{"formula": "diffusion of tantalum along the Σ3 (111)[1-10] symmetrical tilt grain boundary in face-centered cubic rhodium", "xc": "RPBE", "remark": "the same calculation in r2SCAN missed its lab check", "activation enthalpy of diffusion in the [1-10] direction, including any defect formation enthalpy [eV]": 3.11, "activation enthalpy of diffusion in the [11-2] direction, including any defect formation enthalpy [eV]": 3.11, "activation energy difference relative to bulk diffusion, along the easiest direction [eV]": -0.34, "minimum Qgb plus segregation energy, relative to lattice diffusion [eV]": -0.41}
{"formula": "S diffusion along the Σ9 (114)[1-10] symmetric tilt grain boundary in fcc Cu", "xc": "DFT (r2SCAN)", "remark": "this method missed its lab check", "activation enthalpy of diffusion in the [1-10] direction, including any defect formation enthalpy [eV]": 1.11, "activation enthalpy of diffusion in the [22-1] direction, including any defect formation enthalpy [eV]": 1.35, "activation energy difference relative to bulk diffusion, along the easiest direction [eV]": -0.37, "minimum Qgb plus segregation energy, relative to lattice diffusion [eV]": -0.88}
{"formula": "Ti diffusion along the Σ13 (431)[-111] symmetric tilt grain boundary in bcc Mo", "xc": "RPBE", "remark": "the same calculation in r2SCAN missed its lab check", "activation enthalpy of diffusion in the [-111] direction, including any defect formation enthalpy [eV]": 2.92, "activation enthalpy of diffusion in the [2-57] direction, including any defect formation enthalpy [eV]": 2.98, "activation energy difference relative to bulk diffusion, along the easiest direction [eV]": -1.17, "minimum Qgb plus segregation energy, relative to lattice diffusion [eV]": -1.22}
{"formula": "Hf diffusion in bulk hcp Ru", "xc": "DFT (r2SCAN)", "remark": "this method missed its lab check", "activation energy for diffusion (including any defect formation energy) [eV]": 4.86}
{"formula": "B migration in bulk fcc Ir", "xc": "DFT-PBEsol", "remark": "the same calculation in r2SCAN missed its lab check", "activation energy for diffusion (including any defect formation energy) [eV]": 2.50}
{"formula": "Mg diffusion along the coincidence interface of Cu(111) with N-terminated wurtzite AlN(000-1)", "case": "matched at 13:9 surface cells, rotated by 13.9°, AlN strained by -2.2% and -2.2%", "xc": "RPBE", "remark": "the same calculation in r2SCAN missed its lab check; an idealized interface; the cell's two interfaces act on each other across the thin layer", "activation enthalpy of diffusion in the [-101] direction, including any defect formation enthalpy [eV]": 1.28, "activation enthalpy of diffusion in the [1-21] direction, including any defect formation enthalpy [eV]": 1.28, "activation energy difference relative to bulk diffusion, along the easiest direction [eV]": -0.27, "minimum Qgb plus segregation energy, relative to lattice diffusion [eV]": -1.85}